First-principles data

Mn4Al3 (space group I4/mmm) by HLE17 → density of states within about 0.2 eV of the Fermi energy 0.890 states/eV per atom
Nb$_{3}$S$_{2}$Te$_{4}$ (space group P3m1, #156), under 4.5 GPa pressure by rev-vdW-DF2 → density of states within about 0.2 eV of the Fermi energy 1.052 states/eV per atom
V-Re compound V$_{3}$Re$_{5}$ (space group P4/mmm, #123) by DFT (PBEsol) → density of states within about 0.2 eV of the Fermi energy 0.806 states/eV per atom
ordered Hf$_{1.5}$Ti$_{0.5}$CrSi$_{2}$ (space group Amm2, #38), uniaxially strained by +1% along [100] by r2SCAN meta-GGA → density of states within about 0.2 eV of the Fermi energy 0.475 states/eV per atom, total energy per atom referenced to zero strain 0.963 meV per atom, longitudinal stress in uniaxial tension (+) or compression (−) 1.986 GPa
PdAu4 (space group Immm) by LDA (VWN) → density of states within about 0.2 eV of the Fermi energy 0.354 states/eV per atom
Mn-Pt-Cu compound MnPt$_{4}$Cu$_{3}$ (space group Pmmm, #47) by HSE06 hybrid DFT → density of states within about 0.2 eV of the Fermi energy 0.319 states/eV per atom, spin polarization around the Fermi energy 2.92 %, maximum atom-resolved spin moment 4.360 μB
calcium lanthanum selenide (CaLaSe$_{2}$) (space group P4/mmm, #123), ε$_{biax}$ = -1.5% in the (001) plane by v2-sregTM → density of states within about 0.2 eV of the Fermi energy 0.338 states/eV per atom, Fermi-surface average of v$_{F}$ 7.164 10⁵ m/s
In$_{3}$GaNAs$_{3}$ (space group R3m, #160), under 8 GPa pressure by DFT (PBEsol) → density of states within about 0.2 eV of the Fermi energy 0.141 states/eV per atom
Au-Cu-In-Bi compound AuCuIn$_{2}$Bi$_{4}$ (space group P3m1, #156) by revTPSS (remark: doubtful) → density of states within about 0.2 eV of the Fermi energy 0.482 states/eV per atom
SbPTe$_{3}$ (space group C2/m, #12) by r2SCAN+D3(BJ) → density of states within about 0.2 eV of the Fermi energy 0.057 states/eV per atom
HgSn$_{4}$S$_{2}$Te$_{3}$ (space group I4/mmm, #139) by OFR2 → density of states within about 0.2 eV of the Fermi energy 0.320 states/eV per atom
Ag-Pd-Zn compound AgPd$_{2}$Zn (space group P4/mmm, #123), P4/mmm starting geometry by r2SCAN+SOC → density of states within about 0.2 eV of the Fermi energy 0.236 states/eV per atom, energy per atom referenced to the Fm$\bar{3}$m structure -58.96 meV per atom